{"compound": "Si28B24N54C8H10 model of amorphous SiBCN with 8 at.% hydrogen", "system": "reaction B-C + HBr → B-Br + H-C of one molecule with one B-C bond, for one 1.63 Å bond between the attacked B (bound to 2 N, 1 C) and the leaving C (bound to 3 B, 1 Si, at 99°, 117° and 120° to the bond), selected for a low-energy transition state", "method": "PBE0-D3(BJ) on r2SCAN+rVV10 geometries", "remark": "the same calculation in r2SCAN+rVV10 missed its lab check on reaction energies; the glass is a bond-switching model; this glass's gap and easiest reactions may be those of defects; the molecule splits at another bond first", "reaction energy (from the free gas and the empty glass, negative if favourable) [eV]": 0.63}
{"compound": "non-crystalline In-Zn oxide of metal composition In:Zn = 5:1", "system": "O atom (bonded to 4 In; 2.71 Å from the defect) at an O vacancy holding two H (charge 0; as two H on metals; the missing O was bonded to 3 In; nearest metals In at 1.8 Å, In at 2.2 Å, In at 2.3 Å, In at 3.1 Å and In at 3.3 Å)", "method": "LAK on r2SCAN geometries", "remark": "such values missed their lab check; a learned potential made the glass; includes a lasting rearrangement of the glass", "quadrupole coupling C_Q of ¹⁷O [MHz]": 2.52}
{"compound": "m-ZrO2", "system": "Ir atom occupying a Zr lattice site (Ir_Zr), charge +3, spin 2, about C1 symmetry, nucleus: O with 1 Ir at 1.86 Å and 2 Zr at 2.20 to 2.26 Å, 1.86 Å from the atom with the most spin", "method": "hybrid DFT (HSE06)", "principal ¹⁷O hyperfine value (smallest in size) [MHz]": 6.65, "principal ¹⁷O hyperfine value (middle in size) [MHz]": -9.66, "principal ¹⁷O hyperfine value (largest in size) [MHz]": -16.6, "core-polarization part of the isotropic ¹⁷O hyperfine coupling [MHz]": 10.4}
{"compound": "non-crystalline In-Zn oxide of metal composition In:Zn = 2:1", "system": "O atom (bonded to 3 In; 3.07 Å from the defect) at an O vacancy (charge +2; the missing O was bonded to 3 In and 1 Zn; nearest metals Zn at 2.1 Å, In at 2.4 Å, In at 2.5 Å, In at 3.0 Å and Zn at 3.7 Å)", "method": "DFT (r2SCAN)", "remark": "such values missed their lab check; a learned potential made the glass; includes a lasting rearrangement of the glass", "quadrupole coupling C_Q of ¹⁷O [MHz]": 3.81, "field-gradient asymmetry η": 0.38}
{"compound": "monoclinic HfO2", "system": "complex of a Si atom occupying a Hf lattice site and a Ta atom occupying a Hf lattice site (Si_Hf–Ta_Hf), charge 0, spin 1/2, about C1 symmetry, nucleus: Si with 3 O at 1.67 to 1.70 Å, part of the defect and with the most spin", "method": "DD-PBE0 on HSE06 geometries", "net spin on the atom (in its Voronoi cell) [electrons]": 0.601}
{"compound": "gas-phase dissociation SbH(tBu)2⁺ → Sb(tBu)2 + H⁺", "method": "ωB97M-V//ωB97X-D3(BJ)", "remark": "not checked against measurements", "dissociation energy at 0 K [eV]": 8.76}
{"compound": "GaN", "system": "complex of a Li atom occupying a Ga lattice site and a Mn atom occupying a Ga lattice site (Li_Ga–Mn_Ga), charge -2, spin 2, about Cs symmetry, nucleus: Li with 4 N at 2.02 to 2.16 Å, part of the defect, 3.07 Å from the atom with the most spin", "method": "DD-PBE0 on HSE06 geometries", "isotropic ⁷Li hyperfine coupling a [MHz]": 0.10, "axial ⁷Li hyperfine coupling b (A∥ = a + 2b) [MHz]": 1.02, "quadrupole coupling eQVzz/h of ⁷Li [MHz]": -0.09, "net spin on the atom (in its Voronoi cell) [electrons]": -0.001}
{"compound": "Al vacancy near the interface of pseudomorphic Al0.25Ga0.75N on GaN(0001)", "system": "Al0.25Ga0.75N side of interface 2, which is the N-polar (000-1) face of GaN, 1.0 Å in, 4 N nearest neighbours", "method": "TASK", "remark": "one site in one model; a metastable level in HSE06; the defect moves or rebonds away from this site; the same calculation in HSE06 missed its lab check", "transition level above valence band of GaN (+3/+2) [eV]": 0.65}